Computed values

We ran rev-vdW-DF2 on Cu(acac)2 adsorbed on Al/Cu-terminated θ-CuAl2(101) (acac: acetylacetonate) (remark: some starts fell apart, so it may be short-lived) and found that its zero-point energy change on adsorption (ΔZPE) is -0.04 eV, its Bader charge on the adsorbate (net) is -2.26 e, its ΔΦ_ads at an area of 1.88 nm² per adsorbate is -1.22 eV and its wavenumber of the stiffest harmonic adsorbate mode is 3116 cm⁻¹.